We ran r2SCAN on wurtzstannite Cu2ZnSnS4 and found that its a is 7.609 angstrom, its cell parameter along the b axis is 6.614 angstrom, its cell length c is 6.304 angstrom, its crystallographic density D_x is 4.600 g/cm^3, its avg. NN distance r_NN is 2.316 angstrom and its mean bond length at the S site for 4-fold coordination is 2.346 angstrom. Measurements on Cu2ZnSnS4 (tetragonal) find a density of 4.55 g/cm³ (calculated from X-ray cell). We ran HSE06 on YAlN2 in P3m1 (-1.5% uniaxial strain along [1-100]) and found that its calculated energy gap is 2.85 eV.